Computed values

β-Ga2O3 (C2/m) with Nb on 2.5% of the Ga sites (9.5×10²⁰ cm⁻³), periodic array of neutral dopants, site beside 6 O, at the undoped r2SCAN lattice, site symmetry m, no spin-orbit coupling by LAK on r²SCAN geometries (remark: not checked against measurements; dopant states pin the Fermi level, so the carrier count is an estimate) -> mean energy of the second-lowest majority-spin Nb d level in the conduction band (above the valence band edge) 4.52 eV, bottom of the second-lowest majority-spin Nb d level in the conduction band (above the valence band edge) 4.51 eV, top of the second-lowest majority-spin Nb d level in the conduction band (above the valence band edge) 4.54 eV, filling of the second-lowest majority-spin Nb d level in the conduction band 0.0 %, share on Nb of the second-lowest majority-spin Nb d level in the conduction band 72 %